Computed values

I1 Lu1 S1 (Pmmn) by r²SCAN+rVV10 -> occupation n_5d per Lu atom 1.9, occupation n_4f per Lu atom 14, normalized first moment of the occupied Lu 4f projected density of states about the VBM -3.98 eV, occupation n_3p per S atom 4.7, normalized first moment of the occupied S 3p projected density of states about the VBM -2.23 eV, occupation n_5p per I atom 5.3
Na3Pb2TaSe6 (C2/m) by r²SCAN+rVV10 -> principal EFG component Vzz at the Pb site 2.26 ×10²¹ V/m², EFG asymmetry (Pb) 0.40, principal EFG component Vzz at the Ta site -4.89 ×10²¹ V/m², EFG asymmetry (Ta) 0.04, absolute value of eQV_zz/h at the tantalum nucleus 375 MHz, highest zero-field quadrupole resonance frequency of the Ta nuclei 80.3 MHz